Simulation summary

| formula | system | method | remark | initial-state ΔBE(O 1s) vs. the O mean in the defect-free film [eV] | initial-state O 1s core-level binding energy shift relative to the same atom in the defect-free structure [eV] |
|---|---|---|---|---|---|
| amorphous InGaZnO4 of low density (4.75 g/cm³) | O atom (bonded to 2 Ga and 1 Zn; 3.37 Å from the defect) at an O vacancy holding one H (charge +1; as H on metal; the missing O was bonded to 2 In, 1 Ga and 1 Zn; nearest metals Ga at 2.0 Å, In at 2.0 Å, In at 2.5 Å, Zn at 2.8 Å and Zn at 3.5 Å) | DFT-r2SCAN | not checked against measurements; a learned potential made the glass; without the cell's charged background, about 0.2 eV higher per unit of positive charge; with the core hole its sign may differ | 0.16 | 0.04 |